DFT results

the Zr-Pt-Rh-Zn compound Zr3Pt2RhZn3 (space group P-62m) was studied in PET-OMAD-S (machine-learned potential), where its Hill-averaged shear modulus GH equals 57.26 GPa, its Hill Young's modulus EH equals 152.4 GPa, its second-order elastic constant C11 equals 236.1 GPa, its second-order elastic constant C12 equals 128.8 GPa, its second-order elastic constant C13 equals 120.6 GPa and its second-order elastic constant C33 equals 167.9 GPa.